{"formula": "chalcopyrite copper aluminum telluride", "case": "+3% equibiaxial strain in (100)", "xc": "PBEsol", "volume [Å³ per atom]": 27}
{"formula": "CuTi2Ge", "sg": "P4/mmm, No. 123", "case": "-1% equibiaxial strain in (001)", "xc": "HSEsol", "volume [Å³ per atom]": 14}
{"formula": "CuPtPS2", "sg": "Cmc2_1, No. 36", "xc": "PBEsol", "volume [Å³ per atom]": 16}
{"formula": "HfB (hafnium monoboride)", "sg": "Cmcm, No. 63", "xc": "PBEsol", "volume [Å³ per atom]": 13}